crystal  symmetry  theory  result
LaCrWO<sub>6</sub>  P-31c, no. 163  r²SCAN+U  abs(C<sub>Q</sub>) for O 1.15 MHz; max. NQR freq. (O) 0.315 MHz
BaMg<sub>2</sub>Al<sub>2</sub>  I4/mmm, no. 139  r²SCAN  abs(C<sub>Q</sub>) for Mg 1.63 MHz; max. NQR freq. (Mg) 0.489 MHz; principal EFG component V<sub>zz</sub> at the Al site -0.31 ×10²¹ V/m²; η of the EFG at Al 0.00; abs(C<sub>Q</sub>) for Al 1.11 MHz; max. NQR freq. (Al) 0.333 MHz